DFT results

Task: estimate the rev-vdW-DF2 result for 3R-tantalum disulphide [R3m] (biaxially strained by +1% in the (0001) plane, cell otherwise fixed).
Answer: density of electronic states g(E) within roughly 0.2 eV on either side of the Fermi level 0.806 states/eV per atom, avg. Fermi velocity vF 2.523 10⁵ m/s, E_strain 2.983 meV per atom and mean in-plane normal stress in the tension-positive convention 2.539 GPa